Formula & Symmetry & System & Method & Result \\
\hline
GaAlNSb & Pmn21 & - & HSE06 & formation enthalpy -0.16 eV atom⁻¹ \\
monoclinic Ba2N2F & C2/c & +2% (001) biaxial strain, out-of-plane dimension fixed & PET-MAD-S 1.6 (machine-learned potential) & wavenumber of the lowest-lying optical phonon at the Brillouin zone centre (negative if imaginary) 69.09 cm-1 \\
Nb2FePtSn2 & I-42d & -1.5% biaxial strain in the (100) plane & HSE06 & theoretical electronic band gap 1.02 eV \\
Ga2NP & R3m & +3% biaxial strain in the (0001) plane & LDA & total energy per atom referenced to zero strain 18.84 meV per atom; average in-plane normal stress (+ tensile, − compressive) 6.225 GPa \\
tetragonal LuCoIrGe2 & I-4m2 & - & r2SCAN & bulk modulus 159 GPa \\
tetragonal TaSiP & P4/nmm & same cell size and shape as TaSiAs & rev-vdW-DF2 & density of states N(E) averaged over approximately EF ± 0.2 eV 0.263 states/eV per atom \\
cubic Sn3PbTe4 & Pm-3m & - & PBE0 & theoretical electronic band gap 1.10 eV \\
hexagonal CaZnSi & P6_3/mmc & - & PBEsol & wavenumber of the lowest-lying optical phonon at the Brillouin zone centre (negative if imaginary) 91.10 cm-1 \\